Computed values

We ran r²SCAN on a Zn atom (with a share of the trapped electrons; neighbours O at 1.94, 2.06 and 2.15 Å; nearest metal Ga at 2.44 Å; 1.74 Å from the defect) at an O vacancy (charge 0; the missing O was bonded to 1 In, 1 Ga and 2 Zn; nearest metals Zn at 1.7 Å, Ga at 1.8 Å, Zn at 2.3 Å, In at 2.4 Å and Zn at 2.9 Å) in a-InGaZnO4 (cooling rate 3 K/ps) (remark: not checked against measurements; a learned potential made the glass; with the core hole its sign may differ) and found that its ΔE_B(Zn 1s, initial state) with respect to the pristine-film Zn average is 0.96 eV and its initial-state chemical shift of the Zn 1s XPS binding energy from the same atom's defect-free value is 0.66 eV.